First-principles data

hafnium silicon telluride, 2D sheet by HSE06 -> calculated bandgap 0.0 eV
Ge2BiSbTe5 [P1], P1 order with 44% unlike pairs by PBE (remark: doubtful: it includes the strain energy of another functional's geometry) -> energy relative to the Cm ordering -2.093 meV per atom